monoclinic RuNiGeSi (P2₁) | SevenNet-0 (machine-learned potential) | G_H: 26.46 GPa | isotropic Young's modulus in the Voigt–Reuss–Hill (VRH) scheme: 73.88 GPa | VRH Poisson's ratio: 0.396 | aggregate compressional wave velocity V_P: 4.366 km/s | polycrystalline transverse sound velocity: 1.810 km/s | θ_D from elastic constants: 256.8 K
hexagonal VNi₆Ge₆ (P6/mmm), (101̄1) surface plane, 3.8-Å-thick slab | r2SCAN | avg. NN distance r_NN: 2.303 Å | slab thickness between the outermost nuclei: 4.290 Å | minimum nearest-neighbour distance: 2.213 Å
Sc3Pt2Au (P4/mmm), neutral Sc vacancy (8-fold site), 24-atom cell | HSE06 | near-Fermi-level density of states (DOS, window half-width ≈ 0.4 eV): 0.446 states/eV per atom
tetragonal CaRh₂Ge₂ (P4/nmm), (100) surface plane, 8.4-Å-thick slab | r2SCAN+SOC | near-Fermi-level density of states (DOS, window half-width ≈ 0.2 eV): 0.379 states/eV per atom
orthorhombic FeGeOSe (Pca2₁), sheet, 2-layer | r2SCAN+rVV10 (remark: not the ground state; doubtful: the cells may differ in a second way, such as a distortion that only some of them made, so their differences needn't come from the stated change) | VBM depth below vacuum: 4.65 eV
A15 niobium stannide (Pm3̄n), gold dopant on a tin site, site fraction 1/8 | r2SCAN+SOC | substitutional energy: 0.49 eV
trigonal MgPb₂S₂Se (P3̄m1), neutral selenium on the lead site, 24-atom cell, chemical potentials of the pure elements | r2SCAN | formation energy: 2.39 eV
orthorhombic FrAgS (Cmcm) | PET-MAD-S 1.6 (machine-learned potential) | G_H: 5.83 GPa | isotropic Young's modulus in the Voigt–Reuss–Hill (VRH) scheme: 15.10 GPa | VRH Poisson's ratio: 0.294 | aggregate compressional wave velocity V_P: 1.903 km/s | polycrystalline transverse sound velocity: 1.027 km/s | θ_D from elastic constants: 103.1 K